{"compound": "two-atom system of uncharged C and Bi in free space", "system": "vs. Ecm, classical scattering on the repulsive part of V(r), lowest state found", "method": "scalar-relativistic PBE0", "remark": "not checked against measurements", "momentum-transfer cross section (at 100 eV) [Å²]": 3.13, "momentum-transfer cross section (at 300 eV) [Å²]": 1.83, "momentum-transfer cross section (at 1000 eV) [Å²]": 0.900, "momentum-transfer cross section (at 3000 eV) [Å²]": 0.415}